Computed values

* Ni2AuIn (P4/mmm), in the unit cell of Pd2AuIn: DFT (PBEsol) lowest optical phonon frequency at Γ (imaginary shown as negative) 61.38 cm-1
* MgGeP2 (I-42d): PET-OMAD-S (machine-learned potential) lowest optical phonon frequency at Γ (imaginary shown as negative) 96.75 cm-1
* Zr2TaNbGe2 (Immm), +3% (001) biaxial strain, out-of-plane dimension fixed: hybrid DFT (HSE06) lowest optical phonon frequency at Γ (imaginary shown as negative) 111.5 cm-1
* orthorhombic cesium lead bromide, +1.6% [010] uniaxial strain, lateral dimensions fixed: DFT (PBEsol) lowest optical phonon frequency at Γ (imaginary shown as negative) 18.12 cm-1, direction-averaged optical dielectric constant 4.036, orientationally averaged refractive index in the long-wavelength limit 2.009